Calculated properties

- Ta2B (space group I4/mcm): r²SCAN net magnetization 0.00 Bohr magnetons per atom
- SrAcFePaO6 (space group Pc, #7): r2SCAN+U average volume per atom 14.9 Å³ per atom
- ScZn2Ge3 (space group Pmm2, #25): r²SCAN average volume per atom 17.8 Å³ per atom
- SnNb2SbO7F (10-1) surface (space group P21, #4): r²SCAN surface energy per unit area 0.59 J m-2